Computed values

r2SCAN+rVV10 run on (0001)-oriented β-Si3N4 covered by OH and NH species at respective areal densities of 6.0 and 6.0 per nm², etch step (*N)2Si(OH)2 + H2O(g) → (*N)Si(OH)3 + *NH (H2O breaking the Si-N back bond, with a neighbouring group of the surface as the proton's relay; once the site has reacted with 1 H2O; the site also has a dative bond to *NH2), 1.50 nm² slab model (remark: includes the relief of any strain from the step before; other bonds change too; the surface is metastable, as it has a lower form) finished: length of the new Si-O bond in the product = 1.62 Å, length of the new N-H bond in the product (shorter of two) = 1.01 Å, length of the new N-H bond in the product (longer of two) = 1.02 Å